Crystal  Space group  System  Method  Result
SrHg3Ga  I4mm  -1.5% uniaxial strain along [100]  DFT (r2SCAN)  cell length c 11.50 Å; density 9.983 g/cc; mean nearest-neighbour distance 2.829 Å; shortest bond length from Sr to its first coordination sphere 3.517 Å; longest center-to-vertex distance in the Sr coordination polyhedron 3.811 Å; avg. transverse strain ε_T 0.442 %
Y2Se2Te  Immm  -  PET-OMAD-S (machine-learned potential)  cell volume per atom 30.7 Å^3/atom